r²SCAN+D3(BJ) predicts that tetragonal indium vanadate (InVO$_{4}$) (space group #88) has a ΔE$_{f}$ of -2.26 eV per atom.
DFT (LDA) gives Zr2Ir2BiSb (space group No. 115) a ΔE$_{f}$ of -0.84 eV per atom.
r²SCAN+D3(BJ) predicts that rhombohedral AgScS$_{2}$ (space group #166) (remark: doubtful: it includes the strain energy of another functional's geometry) has a ΔE$_{f}$ of -1.47 eV per atom.
hybrid DFT (HSE06) predicts that tetragonal GaSr$_{2}$Ba (space group #123) has a ΔE$_{f}$ of -0.16 eV per atom.